Calculated properties

Crystal & Symmetry & System & Functional & Remark & Energy per atom referenced to the R3m atomic arrangement [meV/atom] \\
\hline
ZnHgSe2 & No. 8 & Pm site ordering, fraction of unlike pairs = 50% & SCAN0 & doubtful: it includes the strain energy of another functional's geometry & 0.183 \\
PtCu3RuTa & No. 9 & - & BLYP & doubtful: it includes the strain energy of another functional's geometry & -9.598 \\
Ni7Ca3SiGe & No. 166 & R-3m site ordering, fraction of unlike pairs = 0% & HISS & doubtful: it includes the strain energy of another functional's geometry & -3.585 \\
ZnCdMg2S4 & No. 8 & ordered Cm structure & HSE06 & - & -9.603 \\
In2AsSb & No. 115 & - & MS1 & doubtful: it includes the strain energy of another functional's geometry & -2.936 \\
Rb3NbSe3Te & Cc & - & LDA & doubtful: it includes the strain energy of another functional's geometry & 2.565 \\
CuK2Rb3AsP & No. 166 & R-3m site ordering, fraction of unlike pairs = 0% & r²SCAN+D4+SOC & doubtful: it includes the strain energy of another functional's geometry & 0.830 \\
NbAg3SeTe3 & No. 160 & Cm site ordering, fraction of unlike pairs = 50% & HSE06 & - & -0.004 \\
Cd2Hg2S2TeSe & No. 8 & ordered Cm structure & HSE06 & doubtful: it includes the strain energy of another functional's geometry & -14.37 \\
Mo3WSe8 & Pm & - & MACE-MPA-0+D3(BJ) (machine-learned potential) & - & -0.483 \\
BaCaSeTe & P21/m & Pm order with 50% unlike pairs & HSE06 & - & -1.507 \\
TaTi3V6W2 & R-3m & R-3m order with 38% unlike pairs & HSE06 & doubtful: it includes the strain energy of another functional's geometry & -1.235 \\
Ni3Co3Ru2Ta2Ti2 & No. 1 & - & r2SCAN & doubtful: the cells may differ in a second way, such as a distortion that only some of them made, so their differences needn't come from the stated change & -6.186 \\
AISe & No. 160 & Pm site ordering, fraction of unlike pairs = 50% & r2SCAN & doubtful: it includes the strain energy of another functional's geometry & 0.022 \\
Cs5AuAsP & R-3m & R-3m order with 100% unlike pairs & LDA & doubtful: it includes the strain energy of another functional's geometry & 0.014 \\